Simulation summary

According to a mean-field microkinetic model on r2SCAN+rVV10//rev-vdW-DF2 (worse than guessing on published processes), thermal ALD of Cu on Cu(111) from Cu(hfac)2, then H2 (doses: 10 Pa for 2 s then 100 Pa for 10 s, with 5 s purges, hfac: hexafluoroacetylacetonate) (remark: this model missed its lab check; the precursor already loosens a ligand as it lands; the model has no sink for the precursor's carbon, so any that stays limits growth; no sign that the precursor is stable; the window has gaps) has a highest temperature of the ALD window, scanned from 50 to 400 °C of 400 °C.

At the level of a mean-field microkinetic model on r2SCAN+rVV10//rev-vdW-DF2 (worse than guessing on published processes), thermal ALD of Rh on Rh(100) from Rh(CH2CHCH2)(CO)2, then H2O (doses: 10 Pa for 2 s then 100 Pa for 10 s, with 5 s purges) (remark: this model missed its lab check; the model has no sink for the precursor's carbon, so any that stays limits growth; no sign that the precursor is stable; saturation is unsure, as dense layers rebuild the surface) shows a highest temperature of the ALD window, scanned from 50 to 400 °C of 400 °C.